DFT results

diffusion of subsurface O toward the Si/Ti-terminated TiSi(210) surface, axes b < c < a, the most weakly bound atom of an adsorbed layer of 10.3 O atoms/nm² (10 per cell), with the others left on the surface, from its most stable site up to 2.15 Å deep to that on the surface; RPBE + harmonic transition-state theory on rescaled rev-vdW-DF2 geometries and vibrations (remark: not checked against measurements); log₁₀ rate constant (s⁻¹) at 200 °C: 4.8; log₁₀ rate constant (s⁻¹) at 300 °C: 6.3; log₁₀ rate constant (s⁻¹) at 400 °C: 7.3
oxygen diffusion toward the stepped Ru(10-15) surface from below, O coverage 14.8 atoms/nm² (15 per cell), most weakly bound atom moving from its most stable subsurface site (depth ≤ 2.15 Å) to its most stable surface site, the rest staying adsorbed; r2SCAN+rVV10 + harmonic transition-state theory on rescaled rev-vdW-DF2 geometries and vibrations (remark: not checked against measurements; the highest saddle may be that of a move along the surface); log₁₀ rate constant (s⁻¹) at 200 °C: 5.4; log₁₀ rate constant (s⁻¹) at 300 °C: 6.7; log₁₀ rate constant (s⁻¹) at 400 °C: 7.7
diffusion of subsurface F toward the Al-terminated NiAl(100) surface, F coverage 1.5 nm⁻², lowest-energy subsurface site (depth ≤ 2.15 Å) → lowest-energy adsorption site; rev-vdW-DF2 + harmonic transition-state theory (remark: not checked against measurements); log₁₀ rate constant (s⁻¹) at 200 °C: 7.0; log₁₀ rate constant (s⁻¹) at 300 °C: 8.1; log₁₀ rate constant (s⁻¹) at 400 °C: 8.8